Calculated properties

amorphous SiO2 surface with Si-CH3 species at an areal density of 4.1 nm⁻², C atom (in C2H4; bonded to 2 H and C, and to Si of the surface) of reacted C2H4 (turned into C3H7 (with CH3 from the slab, on Si)), coverage 0.69 × 10¹⁴ cm⁻²
functional: r²SCAN on r²SCAN+rVV10 geometries
remark: one small patch, and a learned potential made the glass; other products may be lower
Bader effective charge of carbon in the ground state: -0.75 e
Bader charge of C with the core hole (hole charge included): -1.38 e
Bader electrons gained by the adsorbate upon core-hole creation (overestimates the charge transfer): 0.35